Simulation summary

- an SnS-type monolayer of GeS, at +2% strain along the zigzag axis with the other axis held, relaxed from a polar start: r2SCAN meta-GGA (remark: not checked against measurements) σ$_{armchair}$ (2D, tension positive) 0.32 N/m, zigzag component of the 2D stress (tension taken as positive) 0.98 N/m